formula  space group  theory  result  measured
chalcopyrite CuGaS2  I-42d  r2SCAN+rVV10  mass density 4.46 g/cc; energy above the convex hull of competing phases -67 meV atom⁻¹; E_coh 4.04 eV/atom  density = 4.45 g/cm³ (single crystal)
Na4TeO5  P-1, #2  r2SCAN  mass density 4.10 g/cc; energy above the convex hull of competing phases -80 meV atom⁻¹; E_coh 3.78 eV/atom  -
CsPd5BiS2 (cesium palladium bismuth sulfide)  P4/mmm, #123  r2SCAN  mass density 8.28 g/cc; energy above the convex hull of competing phases 43 meV atom⁻¹; E_coh 3.78 eV/atom; N(E_F) 0.34 per eV per atom  -
Zr5AlC3H  P3m1, #156  r2SCAN  mass density 5.80 g/cc; energy above the convex hull of competing phases 41 meV atom⁻¹; E_coh 6.55 eV/atom; N(E_F) 0.41 per eV per atom  -